DFT results

With PBEsol on HSE06 geometries, we obtain for the As-P pair (AsSi–PSi) in alpha-quartz silicon dioxide [P3₂21] (charge -1, spin 1/2, about C1 symmetry, nucleus: O with 1 Si at 1.58 Å and 1 As at 2.07 Å, 2.07 Å from the atom with the most spin) (remark: this charge is never the stable one; the sign means little, as η is near 1) an oxygen-17 quadrupole coupling constant (QCC) of 2.45 MHz. With harmonic transition-state theory on r2SCAN+rVV10//rev-vdW-DF2, we obtain for Pt(CH₃)(CO)₂* decomposition to Pt(CH₃)(CO)* + CO* on an Si-terminated PtSi(011) slab with axes labelled so that b < a < c (remark: the same calculation in rev-vdW-DF2 missed its lab check on barriers) a log10 of the forward rate constant in s⁻¹ at 200 °C of 10.7, a log10 of the forward rate constant in s⁻¹ at 300 °C of 11.2 and a log10 of the forward rate constant in s⁻¹ at 400 °C of 11.5.